Simulation summary

r²SCAN+rVV10 with HSE06 band edges run on interface between Tl (0001) and quartz-type SiO2 (0001) finished: n-type Schottky barrier height = 1.56 eV
r²SCAN+rVV10 run on I-42d ZnSnP2(110) on P-4m2 CdZnTe2(100) [zincblende (110)] finished: separation work = 0.60 J/m^2, closest atomic contact across the interface = 2.47 Å, interface dipole potential step ΔV = 0.59 eV
HSE06 + SOC run on AlSb/Al0.5625Ga0.4375As0.0625Sb0.9375 interface, pseudomorphic on GaSb(001) finished: conduction band lineup (Al0.5625Ga0.4375As0.0625Sb0.9375 measured from AlSb) = -0.036 eV, valence band lineup (AlSb measured from Al0.5625Ga0.4375As0.0625Sb0.9375) = -0.156 eV, calculated band gap of AlSb = 1.456 eV, calculated band gap of Al0.5625Ga0.4375As0.0625Sb0.9375 = 1.264 eV
r²SCAN+rVV10 run on TaIr3 (100) grown on Cr5B3 (001) finished: separation work = 6.89 J/m^2, closest atomic contact across the interface = 2.45 Å, ΔΦ (TaIr3 relative to Cr5B3) = 0.61 eV